According to GGA-PBEsol, monoclinic InGaAlVAs₄ (Pm) (uniaxial strain ε = +0.8% along [100]) (remark: without LO-TO splitting) has a highest zone-center phonon frequency of 342 cm-1. At the HSE level, tetragonal SnSi₇C₈ (P4̄m2) shows a computed smallest direct gap of 1.932 eV. At the HSE level, cubic LiAg₃ (Pm3̄m) shows a formation energy of -0.12 eV/atom. According to WC, Cs2RbRhCl6 (Fm-3m) has a volume of 30.0 Å³/atom. At the SG4 level, tetragonal Fr₂WOCl₅ (I4mm) (+3% biaxial strain parallel to (001), zero out-of-plane strain) (remark: doubtful: the average over energy may be far from the value at the Fermi level itself, and can even change the other way) shows a density of states within about 0.2 eV of the Fermi level of 0.545 states/eV per atom. According to PET-OMat-S (machine-learned potential), tetragonal Ni₃Sb (I4/mmm) (remark: without LO-TO splitting) has a highest zone-center phonon frequency of 239 cm-1. According to optB86b-vdW, orthorhombic TiGaSi (Cmcm) (at a pressure of 12 GPa) has a density of states within about 0.2 eV of the Fermi level of 0.477 states/eV per atom. According to HSE06+D3, BiSbTe2I2 (Pm) has a volume of 37.6 Å³/atom. According to GGA-PBEsol, cubic Sr₃PCl₃ (Pm3̄m) (remark: without LO-TO splitting) has a highest zone-center phonon frequency of 227 cm-1. At the r²SCAN level, monoclinic KRbLaYTe₄ (P2/m) ((001) plane strained biaxially by -1.6%) shows a lowest optical phonon at the zone centre (negative if imaginary) of 47.85 cm⁻¹. According to HSE, rhombohedral Cd₃Mg₂Se₂Te₃ (R3m) (remark: doubtful: it includes the strain energy of another functional's geometry) has a formation energy of -0.83 eV/atom. According to GGA-PBEsol, orthorhombic GaAl₃N₃P (Amm2) has a shear modulus (Hill average) of 80.25 GPa, a Young's modulus (Hill average) of 204.3 GPa, a Poisson's ratio (Hill average) of 0.273, a Vickers hardness (empirical estimate) of 12.12 GPa, a longitudinal speed of sound in a polycrystal of 8.400 km/s and a transverse speed of sound in a polycrystal of 4.696 km/s. According to DD-PBE0, rhombohedral CsScS₂ (R3̄m) has a computed smallest direct gap of 3.715 eV. At the HSE12 level, trigonal Cd₂ZnSeTe₂ (P3m1) shows a computed band gap of 1.60 eV. At the PBEsol+DMFT level, tetragonal TiTa₇ (P4/mmm) shows a largest lasting moment of a d shell in the paramagnet of 0.289 μB, a largest instantaneous moment of a d shell of 1.631 μB and a mass enhancement of the quasiparticles of 1.054. At the r²SCAN level, rhombohedral Ti₂CuAl₃ (R3̄m) ((112̄0) plane strained biaxially by +1.5%) shows a strain normal to the (11-20) plane of -0.691 %. According to vdW-DF2, trigonal Ti₆In₂N (P3̄m1) has a formation energy of -0.44 eV/atom. According to r2SCAN+D3(BJ)-ATM, orthorhombic CsAuZnTe₂ (Cmme) has a mean electronic relative permittivity of 6.016 and a long-wavelength refractive index (mean over directions) of 2.453. At the GGA-PBEsol level, monoclinic Ge₆S₂Te₃Se (Cm) shows a mean electron effective mass of 0.17 m_e. Experiment gives HfO2 (amorphous) a band gap of 5.7 eV (electron energy loss spectroscopy). At the GW (G0W0@LDA) level, orthorhombic hafnium dioxide (Pmn2₁) shows a computed band gap of 5.61 eV. At the MACE-MPA-0 (machine-learned potential) level, rhombohedral silver aluminium telluride (R3̄m) shows a bulk modulus of 49 GPa. According to LDA, cubic RbKSe (F4̄3m) has a volume of 36.9 Å³/atom. At the LDA level, orthorhombic ZrGa₂ (Cmcm) shows a computed band gap of 0.00 eV. At the HSE level, monoclinic CdHgSeS (Cc) shows a computed band gap of 0.89 eV. According to HSE, trigonal Si₅C (P3m1) (at a pressure of 6 GPa) has a lowest optical phonon at the zone centre (negative if imaginary) of 98.95 cm⁻¹. According to AM05+SOC, cubic NbCu₃ (Pm3̄m) has a computed band gap of 0.00 eV. According to SevenNet-0 (machine-learned potential), monoclinic Mg₄SSeTe₂ (Cm) has a bulk modulus of 40 GPa. According to GGA-PBEsol, monoclinic Zn₄SSe₃ (Cm) (-1.5% biaxial strain parallel to (001), zero out-of-plane strain) has a lowest optical phonon at the zone centre (negative if imaginary) of 51.64 cm⁻¹, a mean electronic relative permittivity of 7.039 and a long-wavelength refractive index (mean over directions) of 2.653. According to LMBJ, tetragonal TlO (I4/mmm) has a computed band gap of 0.00 eV. At the HSE level, rhombohedral MgHg₂ZnSe₄ (R3m) (under uniaxial strain of +2.4% in the [0001] direction, other dimensions fixed) shows a computed band gap of 0.84 eV. At the HSE03+SOC level, orthorhombic CuAsS (Pmn2₁) (using the NiAsS cell parameters) shows a computed band gap of 0.00 eV. According to GGA-PBEsol, NbCo2Ni (P4/mmm) has a volume of 11.7 Å³/atom.